Calculated properties

formula, space group, system, functional, result, observed
Sr₃CoPdO₅, "C2/c, #15", -, r²SCAN+U, largest atomic moment 2.43 μB; magnetisation 0.00 T; lead of parallel spins over the best other order -24 meV per magnetic atom, -
B20 PdAl, -, compare: mixture, DFT (LDA), volume in LDA 13.90 Å³ per atom; formation energy in LDA -0.965 eV per atom, PdAl (phase not stated): formation enthalpy = -39 kcal/mol (298 K)